polar orthorhombic (Pca21) HfO2 with In on 6.25% of the cation sites and compensating vacancies on 1.56% of the O sites ((001) film at +2% biaxial strain, one quasi-random Hf30In2O63 cell) was studied in r2SCAN (remark: not checked against measurements), where its average clamped static dielectric constant equals 23.9, its static dielectric constant perpendicular to the film plane at constant strain equals 24.7, its mean optical dielectric constant equals 4.66, its static dielectric constant along the long a axis at fixed strain equals 19.9, its static dielectric constant along b at fixed strain equals 27.1 and its static dielectric tensor component ε_33 at fixed strain, with 3 along the polar axis c equals 24.7. a free-standing (001) film of 6 cation layers cut from tetragonal (P42/nmc) HfO2 (indexed on a 3.6 × 3.6 × 5.2 Å cell, with 2 × (O added as a peroxide) on each face per 25 Å² cell) was studied in PBEsol on r2SCAN+rVV10 geometries (remark: not checked against measurements), where its parent-crystal ΔE vs. bulk monoclinic (P21/c) equals 134.8 meV per cation. near-interface Si dangling bond (back bonds: 2 Si, 1 O) in SiO₂ on Si(001) (1.3 angstroms inside the silicon from interface 1) was studied in HISS (remark: one site in one model; one charge is only metastable; the same calculation in HSE06 failed its lab check), where its 0/-1 trap level above the silicon valence band edge equals 1.57 eV. an isolated system of one neutral helium atom and one neutral germanium atom (head-on approach along the lowest potential curve found, at the stated c.m. energy) was studied in scalar-relativistic r2SCAN (remark: not checked against measurements), where its r_min(E = 1000 eV) equals 0.2293 angstrom and its r_min(E = 3000 eV) equals 0.1299 angstrom. Within DLPNO-CCSD(T)/CBS//B3LYP-D4 plus ωB97M-V/SMD solvation, the aqueous cleavage of the B-O bond of B(OH)2-OPO(OH)2 (a cluster model of borophosphosilicate glass) by water (3 further explicit waters, in pure water, associative path) (remark: this method missed its lab check) is found to have a Gibbs free energy of the reactant complex relative to the separated reactants at 25 °C of -7.4 kJ/mol, a ΔG_TS1 relative to the sum of the isolated reactants (B–O bond making, T = 25 °C) of 15.2 kJ/mol, a Gibbs free energy of the first intermediate (adduct) relative to the separated reactants at 25 °C of 8.3 kJ/mol, a Gibbs free energy of the second intermediate (adduct) relative to the separated reactants at 25 °C of 13.5 kJ/mol, a G(TS3, B-O breaking) − ΣG(isolated reactants) at 25 °C of 15.0 kJ/mol and a ΔG(separated reactants → product complex) at 25 °C of -22.8 kJ/mol. Within HSE06 ΔSCF on r2SCAN geometries, a Ga atom (neighbours O at 1.81, 1.83 and 1.92 Å; H at 1.58 Å; nearest metal Zn at 2.78 Å; 1.58 Å from the defect) at an O vacancy holding two H (charge +2; as one H on metal and a hydroxyl; the missing O was bonded to 1 In, 2 Ga and 1 Zn; nearest metals Ga at 1.7 Å, Ga at 2.2 Å, In at 2.4 Å, Zn at 2.5 Å and Zn at 3.6 Å) in amorphous oxide with a metal composition of In:Ga:Zn = 1:2:1 (remark: not checked against measurements; a learned potential made the glass; without the cell's charged background, about 0.2 eV higher per unit of positive charge) is found to have a Ga 2p core-level shift (CLS) from the mean Ga binding energy in the pristine film of -0.23 eV. a free-standing (011) slab of polar orthorhombic (Pca21) ZrO₂ with 8 cation layers (polar axis [001], HF-covered surfaces (3 HF/38 Å² each)) was studied in r2SCAN+rVV10 (remark: not checked against measurements), where its average bond distance in metal layer 7 counting from the positively polarised surface equals 2.138 angstrom and its average bond distance in metal layer 8 counting from the positively polarised surface equals 2.097 angstrom. An O atom (neighbours In at 2.12 Å (which has 5 O), In at 2.16 Å (5 O), In at 2.20 Å (4 O), In at 2.30 Å (6 O); 2.41 Å from the defect) at an O vacancy (charge +1; the missing O was bonded to 3 In and 1 Zn; nearest metals In at 1.8 Å, In at 2.2 Å, Zn at 2.2 Å, In at 2.8 Å and In at 3.6 Å) in amorphous In-Zn oxide (In:Zn = 2:1) was studied in HSE06 on r2SCAN geometries (remark: not checked against measurements; a learned potential made the glass; it may ionize in a larger cell; this form is never the stable one in HSE06), where its A_iso(¹⁷O) equals -71.6 MHz, its smallest-magnitude principal value of the ¹⁷O hyperfine tensor equals -62.5 MHz, its principal ¹⁷O HFCC (middle in magnitude) equals -62.7 MHz and its principal ¹⁷O hyperfine coupling constant of largest magnitude equals -89.7 MHz. Within r2SCAN+rVV10, the reaction Mo(PhEt)2 → Mo(PhEt)* + PhEt (Mo(PhEt)2 = bis(ethylbenzene)molybdenum) on AlN(0001), with NH2 on three in four of the top Al atoms and NH3 on the rest (1.00 nm² cell) (remark: this method missed its lab check on barriers; a lower path may exist; from a constrained structure, not a true saddle; the polar slab has an unscreened field) is found to have an activation energy E_a referenced to the adsorbed state of 1.43 eV. Within r2SCAN+rVV10//rev-vdW-DF2, the elementary step CH₃CH₂CH₂C* + * → CH₃CH₂CHC* + H* on Ni(111) (remark: not checked against measurements) is found to have a reaction energy with each species adsorbed separately of -0.03 eV. Within ωB97M-V//ωB97X-D3(BJ), the protonolysis reaction TaCl₅(g) + HI(g) → TaCl₄I(g) + HCl(g) is found to have a κ_Eckart (highest TS, 100 °C) of 1.3, a κ_Eckart (highest TS, 200 °C) of 1.2, a κ_Eckart (highest TS, 300 °C) of 1.1 and a κ_Eckart (highest TS, 400 °C) of 1.1. TiO₂:Er,Ta (α-PbO₂ type, 1 Er_Ti + 1 Ta_Ti per 8 f.u.) (lowest-energy configuration found, zero stress, space group C2) was studied in HSE06 on r2SCAN+rVV10 geometries (remark: not checked against measurements; the α-PbO2-type cell is partly reconstructed; the α-PbO2-type cell's phonons weren't tested; 4f levels left out), where its theoretical energy band gap equals 4.42 eV. Within ωB97X-D3(BJ), gaseous Nb(SH)2 (name: bis(sulfanyl)niobium) is found to have a zero-point energy of 0.458 eV, a lowest harmonic vibrational frequency of 73 cm⁻¹ and an ω_max (harmonic) of 2637 cm⁻¹. Within scalar-relativistic Hartree-Fock, an isolated system of one neutral magnesium atom and one neutral zirconium atom (lowest potential curve found, separated-atom asymptote set to zero) (remark: not checked against measurements) is found to have an energy relative to the separated atoms at R = 1.8 Å of 6.736 eV, an energy relative to the separated atoms at R = 2 Å of 3.664 eV, an energy relative to the separated atoms at R = 2.2 Å of 2.009 eV, an energy relative to the separated atoms at R = 2.4 Å of 1.009 eV and an energy relative to the separated atoms at R = 2.6 Å of 0.429 eV. Within HSE06 (relaxed in HSE06), interstitial H in amorphous In-Ga-Zn oxide (In:Ga:Zn = 1:3:2) (mean over sites) (remark: a learned potential made the glass; probably too shallow; leaves out levels buried in the valence band, so may be too shallow) is found to have a filled Kohn-Sham defect level of H relative to the conduction band minimum (CBM) in the -1 charge state of -2.30 eV. Within RPBE//rev-vdW-DF2, C15 ZrZn2 in Fd-3m (remark: not checked against measurements) is found to have a Gibbs free energy of formation at 200 °C (harmonic approximation) of -0.260 eV/atom, a Gibbs free energy of formation at 300 °C (harmonic approximation) of -0.255 eV/atom and a Gibbs free energy of formation at 400 °C (harmonic approximation) of -0.249 eV/atom.